First-principles data

Within r2SCAN+rVV10, the etch step (*C)3Si• + BCl3(g) → (*C)3SiCl + BCl2(g) (the dangling bond taking Cl from BCl3) on (0001) face of 4H-SiC with one hydrogen atom bonded to every surface silicon atom (periodic slab with a lateral area of 0.98 nm²) (remark: on the hexagonally stacked one of this polytype's two terraces; charges from the smooth valence density) is found to have a QTAIM charge of the reacting Si atom in the transition state of 2.58 e, a QTAIM charge of the reacting B atom in the transition state of 1.60 e and a QTAIM charge of the reacting Cl atom in the transition state of -0.70 e. Within r2SCAN+rVV10, the reaction F* + SiF3* → SiF4 (ligand's removal by a reducing agent's fragment; following SiF4 → SiF3* + F*; the grafted Si is bonded to one Co of the surface) on bare Co(0001) (0.84 nm² cell) is found to have a Bader charge of reacting Si (TS) of 2.82 e and a Bader charge of reacting F (TS) of -0.84 e. The reaction O-H* + SiHMe3 → O-SiMe3* + H2 (first ligand exchange) on hydroxylated α-Al2O3(0001) slab carrying 15.3 bridging OH groups per square nanometre (periodic cell with a 1.37 nm² cross section) was studied in r2SCAN+rVV10 (remark: charges from the smooth valence density), where its Bader partial charge q of the Si reaction center in the transition state equals 2.84 e. Within r2SCAN+rVV10, the etch step (*O)3SiF + H2O(g) → (*O)2SiF(OH) + *OH (H2O breaking the Si-O back bond; biaxially strained by +2%) on hydroxylated α-cristobalite SiO2(101) (4.9 OH/nm², single silanols) (periodic slab with a lateral area of 1.70 nm²) (remark: charges from the smooth valence density) is found to have a QTAIM charge of the reacting Si atom in the transition state of 3.26 e and a QTAIM charge of the reacting H atom in the transition state of 0.67 e.